When an O atom (bonded to 2 Ga and 1 Zn; 3.00 Å from the defect) at interstitial H (charge +1; as a hydroxyl; nearest metals In at 2.6 Å, Ga at 2.7 Å, Zn at 2.7 Å, Zn at 2.8 Å and Ga at 3.0 Å) in amorphous InGaZnO4 is calculated with DFT (r2SCAN) (remark: such values missed their lab check; a learned potential made the glass), the quadrupole coupling C_Q of ¹⁷O is 5.08 MHz and the field-gradient asymmetry η is 0.28.